At the r²SCAN+rVV10, from the Fermi surface level, BaBi3 (Pm-3m) shows a mean intraband plasma frequency of 6.28 eV.
According to r²SCAN, from the Fermi surface, Al2Ag5Mg (Fmm2) has a mean intraband plasma frequency of 7.30 eV.
According to r²SCAN, from the Fermi surface, CoFeAs (P-62m) has a mean intraband plasma frequency of 1.10 eV.
At the r²SCAN, from the Fermi surface level, FeB-type hafnium monosilicide shows a mean intraband plasma frequency of 2.94 eV.
According to r²SCAN, from the Fermi surface, ZrTi3Al4 (P4/mmm) has a mean intraband plasma frequency of 4.00 eV.
According to r²SCAN, from the Fermi surface, A15 V3Sb (Pm-3n) has a mean intraband plasma frequency of 1.87 eV.
According to r²SCAN, from the Fermi surface, In3Rh2 (P-3m1) has a mean intraband plasma frequency of 5.60 eV.
At the r²SCAN, from the Fermi surface level, Ni4TiSc3 (P4/mmm) shows a mean intraband plasma frequency of 4.74 eV.
According to r²SCAN, from the Fermi surface, Ca4Tl3O9 (C2/m) has a mean intraband plasma frequency of 0.83 eV.
According to r²SCAN, from the Fermi surface, PtBa (P63/mmc) has a mean intraband plasma frequency of 2.36 eV.
At the r²SCAN+rVV10, from the Fermi surface level, Bi4SeS2 (R-3m) shows a mean intraband plasma frequency of 1.33 eV.
According to r²SCAN, from the Fermi surface, Ta3Si (P42/n) has a mean intraband plasma frequency of 1.63 eV.
According to r²SCAN, from the Fermi surface, AlBaGe (P-6m2) has a mean intraband plasma frequency of 3.45 eV.
According to r²SCAN+rVV10, from the Fermi surface, BiHgLi2 (Fm-3m) has a mean intraband plasma frequency of 6.67 eV.
According to r²SCAN+rVV10, from the Fermi surface, TlMgBa3 (Cmcm) has a mean intraband plasma frequency of 2.43 eV.
At the r²SCAN, from the Fermi surface level, ZrS (zirconium monosulfide) (P4/nmm) shows a mean intraband plasma frequency of 5.89 eV.